DFT results

gas-phase dissociative ionization e⁻ + SiH3(OEt) → SiH2(OEt)⁺ + H + 2 e⁻ by CCSD(T)//ωB97X-D3(BJ) (remark: not checked against measurements) → thermodynamic threshold (T = 0 K) 10.81 eV
amorphous Al2O3 with 7.2 F per nm², surface Al atom (bonded to F and 2 O, and to Cl of the adsorbate; 1.0 Å below the adsorbate-free surface's top heavy atom) beside intact adsorbed TaCl5, coverage 0.90 per nm² by r2SCAN on r2SCAN+rVV10 geometries (remark: one small patch, and a learned potential made the glass; the surface is metastable, as it has a lower form; a bond of the surface opens) → Q_Bader of Al (ground state) 2.47 e, Bader charge of Al with the core hole (hole charge included) 2.90 e
Ta((CH3)3CN)(N(CH3)2)2 adsorbed on Al-terminated Al3Ta(110) by RPBE//rev-vdW-DF2 (remark: the same calculation in rev-vdW-DF2 missed its lab check) → formation energy ΔE_f with respect to solid tantalum and gaseous CH4, NH3 and H2 7.50 eV
gallium monoarsenide (GaAs) (F-43m), (111) coherent twin boundary, rotation twin, hole density of 10×10²⁰ /cm³ in the valence band by r2SCAN (remark: not checked against measurements) → planar fault energy 24.6 mJ/m²
Al2O3 on the Ga-terminated GaAs(001) surface, Al atom (bonded to 6 O at 1.78 to 2.25 Å; 4.3 Å into the amorphous Al2O3 from the interface) in a stack by HSE06 (remark: one small model of the interface) → ground-state IAO charge of Al 1.30 e
Zr(NMe2)4 adsorbed on chlorinated monoclinic HfO2(-111), with 2.3 terminal Cl and 6.9 bridging Cl per nm², molecular adsorbate, areal density 0.76 nm⁻² by r2SCAN+rVV10 → minimum nonbonded Zr(ads)···Cl(surf) distance 4.14 angstrom, maximum adsorption-induced Zr–N bond length change 0.012 angstrom, maximum adsorption-induced C–N bond length change -0.010 angstrom
H2S adsorbed on an α-cristobalite SiO2(101) slab carrying 4.9 Cl per nm², molecular adsorbate, areal density 0.61 nm⁻² by r2SCAN+rVV10 → deformation energy of the surface 0.02 eV, distortion energy of the adsorbate, E_dist,ads 0.00 eV, adsorbate-surface interaction energy relative to the deformed fragments -0.24 eV, dispersion component of the adsorption energy from the nonlocal correlation functional -0.14 eV, ΔZPE_ads 0.05 eV, highest harmonic ν̃ of the adsorbate 2712 cm^-1
pristine (100) surface of TiN, reaction [C2H5O]* + MoCl5 → Cl* + [C2H5O]MoCl4 at a full inhibitor layer of ethanol (bound by EtOH → C2H5O* + ½ H2; 6.7 per nm²), A = 1.78 nm², P = 10 Pa by transition-state theory on optB88-vdW//r2SCAN+rVV10 (remark: not checked against measurements; each molecule is taken to wait as the bound ion; from a constrained structure, not a true saddle; with estimated vibrations) → log10 γ (γ = reaction probability per collision) at 400 °C -11.8
gaseous LuOCl⁺, doublet, cation of: chlorooxolutetium by ωB97X-D3(BJ) → distance between the lutetium and oxygen atoms 1.967 angstrom, distance between the lutetium and chlorine atoms 2.296 angstrom, Cl–Lu–O angle 108 degrees
a 2-atom Ru cluster on monolayer WSe2, unreacted with the surface by HSE06+D3(BJ)//r2SCAN+rVV10 (remark: the same calculation in r2SCAN+rVV10 missed its lab check; rests on an intact structure that is metastable against reacting with the surface; the flat form isn't level) → energy of the heaped or upright form less the flat-lying form 0.43 eV
aqueous-phase deprotonation step [Hf(OH)4(H2O)2] → [Hf(OH)5(H2O)]⁻ + H⁺ by ωB97M-V/SMD//B3LYP-D4 with 12 explicit outer waters (remark: this method missed its lab check; the method's mean absolute error on like measurements is 1.6 log units) → dissociation constant (pKa, 25 °C) 7.3, standard reaction Gibbs energy at 25 °C 41.7 kJ/mol
wurtzite-type Al0.67Sc0.33N with boron substituted on 4.17% of the cation sites, zero pressure, one Al30Sc16B2N48 SQS, single-domain state by PBEsol (remark: not checked against measurements) → e33 3.00 C/m2, e31 -0.81 C/m2, e15 -0.23 C/m2, effective thin-film piezoelectric coefficient e31,f -2.97 C/m2
hafnium zirconate (HfZrO4) (Pc), V_Hf-H_i associate, polar orthorhombic phase, Hf and Zr in alternate (001) planes, charge -1, atom: O with 1 H at 0.98 Å and 2 Zr at 2.09 to 2.17 Å, 1.0 Å from the defect by PBEsol ΔSCF on r2SCAN geometries (remark: such values missed their lab check) → O 1s core-level shift relative to the same site in the perfect crystal 1.09 eV, O 1s XPS chemical shift vs. the mean of all oxygen sites in the defect-free crystal 0.87 eV
the transition state of the gas-phase protolysis NbI5 + HCOOH → Nb(HCOO)I4 + HI, singlet path by ωB97X-D3(BJ) → length of the breaking Nb–I bond 3.05 angstrom, Nb-I Mayer bond order (breaking bond) 0.51, length of the breaking H–O bond 2.40 angstrom, H-O Mayer bond order (breaking bond) 0.00, distance between the Nb and O atoms of the bond being made 1.91 angstrom, Mayer bond order of the forming Nb-O bond 0.88
gas-phase dissociation AlH2(NHMe) → AlH2 + NHMe by CCSD(T)//ωB97X-D3(BJ) (remark: not checked against measurements) → bond dissociation energy (BDE) at 0 K 4.38 eV
bare, unpassivated (110) RuAl, F atom (bonded to C, and to Ru of the surface) of intact adsorbed CF3, surface coverage 1.00 nm⁻² by r2SCAN ΔSCF on r2SCAN+rVV10 geometries (remark: its lab check passed, but had no case like this; at best metastable, as a reacted form is lower) → F 1s XPS peak position on a Fermi-referenced binding-energy scale calibrated with one measured line 685.46 eV
BH3(ads) on freestanding ML-MoS2, molecular adsorbate, areal density 0.72 nm⁻² by r2SCAN+rVV10 → deformation energy of the surface 0.02 eV, distortion energy of the adsorbate, E_dist,ads 0.36 eV, adsorbate-surface interaction energy relative to the deformed fragments -1.18 eV, dispersion component of the adsorption energy from the nonlocal correlation functional -0.15 eV, ΔZPE_ads 0.10 eV, highest harmonic ν̃ of the adsorbate 2544 cm^-1
Mg–Sc pair (neutral atoms, isolated), unrestricted formalism, lowest electronic state obtained by scalar-relativistic r2SCAN (remark: spin-contaminated, so the true ground state's may differ) → difference between the numbers of majority- and minority-spin electrons at 1.8 Å 1, difference between the numbers of majority- and minority-spin electrons at 2 Å 1
W native oxide, modeled as a-WO3 with 4.1 OH/nm², reaction RuCpEt(CO)2 → Ru(C5H5)(CO)2* + Et* (RuCpEt(CO)2 = dicarbonyl(cyclopentadienyl)(ethyl)ruthenium), 1.46 nm² surface unit cell by r2SCAN+rVV10 (remark: not checked against measurements; one patch of a glass that a learned potential made) → adsorbed-product state energy with respect to the isolated reactants -0.09 eV
gaseous SiCl2(NHMe2)⁻, doublet, in loosely held pieces, anion of: dichloro(dimethylamine)silicon by ωB97X-D3(BJ) → energy of zero-point vibrations 2.665 eV
low-density a-InGaZnO4 (ρ = 5.53 g/cm³), Ga atom (bonded to 4 O; 3.01 Å from the defect) at interstitial H (charge -1; as a hydroxyl; nearest metals Ga at 2.3 Å, Ga at 2.4 Å, Ga at 3.0 Å, Ga at 3.0 Å and Ga at 3.1 Å) by HSE06 on r2SCAN geometries (remark: such values missed their lab check; a learned potential made the glass; metals trap two of the electrons, and in HSE06 such forms are almost never as stable as charge +1; includes a lasting rearrangement of the glass) → ⁷¹Ga NMR quadrupolar coupling parameter C_Q -14.6 MHz
H-covered Si(001)-2×1, band of the twist of SiH2 bonded to two Si (one mode per cell) at the reacting site before the step H* + H* → H2(g) (with both atoms from the first of two neighbouring top atoms that aren't dimerised (SiH-H and GeH-H); each site atom also has an outer H), 2.4 nm² cell by rev-vdW-DF2 (remark: not checked against measurements) → surface-normal component of the infrared intensity per cell 0.0 km/mol
polar orthorhombic HfO2 (space group 29) with a cation-site Si fraction of 6.25%, (001) growth plane, -3% biaxial strain, disorder represented by a single quasi-random Hf30Si2O64 supercell by r2SCAN+rVV10 → effective coordination number of Si 4.7, mean bond length at Si sites 1.742 angstrom, effective coordination number of Hf 6.7, mean bond length at Hf sites 2.106 angstrom, effective coordination number of O 3.1, mean bond length at O sites 2.061 angstrom
the Σ3 (771)/(113)[1-10] asymmetric tilt grain boundary in fcc Ag by PBEsol (remark: not checked against measurements) → interfacial work of separation 2.08 J/m²
the gas-phase reaction ZnCl(acac) → ZnCl + acac, acac: acetylacetonato by a collision-limit estimate on r2SCAN-D4//PBE0-D3(BJ) (remark: not checked against measurements) → log10 of an upper bound on the high-pressure rate constant in s⁻¹ at 200 °C -24.0, log10 of an upper bound on the high-pressure rate constant in s⁻¹ at 300 °C -16.4, log10 of an upper bound on the high-pressure rate constant in s⁻¹ at 400 °C -11.0
carbon dangling bond (C on a top-layer Si site, with three C neighbors) near the interface between SiO2 and the polar faces of 4H-SiC (model 4), 0.9 Å into the 4H-SiC from interface 1, the Si face, (0001), of 4H-SiC against SiO2, total charge 0, reaction: C• + H2O → C-OH + H by r2SCAN + transition-state theory with a kT/h prefactor (remark: one path at one site in one model; not checked against measurements) → lg(k_f/s⁻¹), ZPE-corrected, at 125 °C -12.6, lg(k_f/s⁻¹), ZPE-corrected, at 400 °C -1.9, log10(k_rev/s⁻¹) with zero-point energy correction at 125 °C 3.8, log10(k_rev/s⁻¹) with zero-point energy correction at 400 °C 7.8
gas-phase dissociative electron attachment e⁻ + AsH2Me → AsHMe + H⁻ by B2GP-PLYP-D3(BJ)//ωB97X-D3(BJ) (remark: not checked against measurements) → thermodynamic threshold (T = 0 K) 2.49 eV
the gas-phase reaction Ir(EtCp)(chd) → Ir(chd) + EtCp, chd: 1,3-cyclohexadiene by CCSD(T)//PBE0-D3(BJ) (remark: not checked against measurements) → ΔH_rxn at 298 K 528.0 kJ/mol
Si-doped m-Hf0.5Zr0.5O2 (space group P21/c), 3.12 cat.% Si, with uncompensated O vacancies at 3.12% of O sites, fully relaxed, single Zr16Hf15SiO62 SQS by PBEsol (remark: not checked against measurements) → calculated bandgap (counting any defect levels) 0.7 eV
beta-trisilicon tetranitride, In_Si defect, q = -1 by r2SCAN → on-site IFC of In (softest axis) 21.0 eV/Å², on-site force constant of In along the intermediate principal axis 24.3 eV/Å², on-site force constant of In along the stiffest direction 29.5 eV/Å²
twin boundary on (131) in the C54 phase of TiSi2, axes ordered a < b < c by RPBE (remark: not checked against measurements) → γ_GB 0.501 J/m²
Si0.5Ge0.5(100)-(2×1), with one H on each dimer atom, then modified (added HCl: 0.8 per nm²), recoil ejection of GeH2 from the surface, kick along the outward normal to the group GeH2 as a whole, which has 1 Ge-Si and 1 Ge-Ge bonds to the surface and whose Ge lies 1.76 Å below the highest atom, 1.22 nm² cell at 0 K, one trajectory after a recoil of 5.417 eV by r2SCAN molecular dynamics → ΔE_pot(t = 13.99 fs) 0.73 eV, ΔE_pot(t = 31.59 fs) 2.15 eV, ΔE_pot(t = 51.39 fs) 3.38 eV, ΔE_pot(t = 82.85 fs) 4.14 eV, ΔE_pot(t = 142.75 fs) 4.52 eV